Within HSE06@PBE, a two-dimensional crystal of Hf3ZrS8 (P2/m, #10) (1 ML) is found to have a computed direct band gap of 2.143 eV.
the (010) Sc4AlInN6 surface (Cmmm, #65) (film thickness 13.4 Å) was studied in RPBE, where its computed direct band gap equals 0.451 eV.
Within PW91, Y2O3 (R-3c, #167) is found to have a computed direct band gap of 4.643 eV. Experimentally, Y2O3 (cubic, Ia-3) has a band gap of 5.6 eV.
A (100) slab of HfO2 (ca. 12 Å thick) was studied in DFT (LDA), where its computed direct band gap equals 4.063 eV.